Computed values

SrMg₆Al₂ (1 1 1) surface [P4/mmm] by r2SCAN+rVV10 -> surface energy per unit area 0.90 J/m^2
warwickite-type MgGaO(BO₃), (1 1 0) slab by DFT-r2SCAN -> surface energy per unit area 1.07 J/m^2
Y2InGaGe [Pmc21], (001) surface by DFT-r2SCAN -> surface energy per unit area 1.17 J/m^2
ZrRh₃Ge₂ (101̄4) surface [P6₃/mmc] by DFT-r2SCAN -> surface energy per unit area 1.74 J/m^2
Mn13Fe2 [P-1], (01-1) surface by DFT-r2SCAN -> surface energy per unit area 1.68 J/m^2
Zr₅GeSb₃ (0001) surface [P6₃/mcm] by DFT-r2SCAN -> surface energy per unit area 1.38 J/m^2
Ge₂BSb (1 0 3) surface [I4̄2d] by DFT-r2SCAN -> surface energy per unit area 1.00 J/m^2
As₄S₄ (arsenic monosulfide) [C2/c], (1 1 1̄) slab by r2SCAN+rVV10 -> surface energy per unit area 0.16 J/m^2
rhombohedral Sb [R-3m], (01-15) surface by DFT-r2SCAN -> surface energy per unit area 0.27 J/m^2
MgHf₄N₅ (1 0 1) surface [C2/m] by DFT-r2SCAN -> surface energy per unit area 1.60 J/m^2
ZrTa2C2 [Immm], (105) surface by r2SCAN+rVV10 -> surface energy per unit area 2.81 J/m^2
LaMg₆Ge₂ (101̄0) surface [P3̄m1] by DFT-r2SCAN -> surface energy per unit area 0.63 J/m^2